Simulation summary

According to r2SCAN-D4//ωB97X-D3(BJ), the gas-phase dissociative ionization e⁻ + GeH3(OSiMe3) → GeH3 + OSiMe3⁺ (rearranged) + 2 e⁻ (remark: not checked against measurements) has a thermochemical threshold energy at 0 K of 10.31 eV.
At the ωB97M-V//ωB97X-D3(BJ) level, the gas-phase ion-pair formation e⁻ + Sn(OMe)3 → Sn(OMe)2⁻ + OCH3⁺ (rearranged) + e⁻ (remark: not checked against measurements) shows a thermochemical threshold energy at 0 K of 7.64 eV.
At the B2GP-PLYP-D3(BJ)//ωB97X-D3(BJ) level, the gas-phase dissociative ionization e⁻ + BCpCl2 → BCpCl + Cl⁺ + 2 e⁻ (remark: not checked against measurements) shows a thermochemical threshold energy at 0 K of 17.92 eV.
According to ωB97M-V//ωB97X-D3(BJ), the gas-phase dissociative ionization e⁻ + iPrCpH → C8H11⁺ (SMILES C[C](C)C1=CC=CC1) + H + 2 e⁻ (parent molecule: 1-isopropylcyclopentadiene) has a thermochemical threshold energy at 0 K of 9.55 eV.
According to r2SCAN-D4//ωB97X-D3(BJ), the gas-phase ion-pair formation e⁻ + AlMe(nBu) → AlMe⁺ + nBu⁻ + e⁻ (remark: not checked against measurements) has a thermochemical threshold energy at 0 K of 9.53 eV.
At the CCSD(T)//ωB97X-D3(BJ) level, dissociative electron attachment to gas-phase Se(SiH$_{3}$)Cl yielding Se(SiH$_{3}$)⁻ + Cl (remark: not checked against measurements) shows a thermochemical threshold energy at 0 K of -0.16 eV.
According to B2GP-PLYP-D3(BJ)//ωB97X-D3(BJ), the gas-phase dissociative electron attachment e⁻ + TiCl3(NMe2) → TiCl3 + NMe2⁻ (remark: not checked against measurements) has a thermochemical threshold energy at 0 K of 2.92 eV.
At the r2SCAN-D4//ωB97X-D3(BJ) level, the gas-phase dissociative electron attachment e⁻ + BCl(OiPr) → B(OiPr) + Cl⁻ (remark: not checked against measurements) shows a thermochemical threshold energy at 0 K of -0.03 eV.
At the ωB97M-V//ωB97X-D3(BJ) level, the gas-phase dissociative electron attachment e⁻ + PH2(SMe) → PH(SMe)⁻ + H (remark: not checked against measurements) shows a thermochemical threshold energy at 0 K of 1.85 eV.
At the CCSD(T)//ωB97X-D3(BJ) level, Cl-atom loss on electron ionization of gaseous ZnCl$_{2}$(C$_{2}$H$_{4}$) (products: ZnCl(C$_{2}$H$_{4}$)⁺ + Cl + 2 e⁻) (remark: not checked against measurements) shows a thermochemical threshold energy at 0 K of 11.06 eV.
At the r2SCAN-D4//ωB97X-D3(BJ) level, H⁻ production by DEA to gas-phase TaH$_{2}$Cl with TaHCl as the neutral fragment (remark: not checked against measurements; a ground state's spin is unsure) shows a thermochemical threshold energy at 0 K of 2.52 eV.
At the ωB97M-V//ωB97X-D3(BJ) level, the gas-phase dissociative electron attachment e⁻ + Sb(NMe2)3 → Sb(NMe2)2 + NMe2⁻ (remark: not checked against measurements) shows a thermochemical threshold energy at 0 K of 1.86 eV.
According to PBE0-D3(BJ)//ωB97X-D3(BJ), the appearance of Br⁺ from gaseous GeHBr under electron impact (co-products: GeH + 2 e⁻) (remark: not checked against measurements) has a thermochemical threshold energy at 0 K of 15.25 eV.
At the PBE0-D3(BJ)//ωB97X-D3(BJ) level, the gas-phase ion-pair formation e⁻ + GeH3Et → GeH2Et⁺ + H⁻ + e⁻ (remark: not checked against measurements) shows a thermochemical threshold energy at 0 K of 10.06 eV.
At the ωB97M-V//ωB97X-D3(BJ) level, the gas-phase ion-pair formation e⁻ + TaEtCl4 → TaCl4⁻ + C2H5⁺ + e⁻ (remark: not checked against measurements; far from the other functionals; a ground state's spin is unsure) shows a thermochemical threshold energy at 0 K of 8.23 eV.
According to r2SCAN-D4//ωB97X-D3(BJ), the gas-phase dissociative electron attachment e⁻ + GeHI3 → GeI3 + H⁻ (remark: not checked against measurements) has a thermochemical threshold energy at 0 K of 2.10 eV.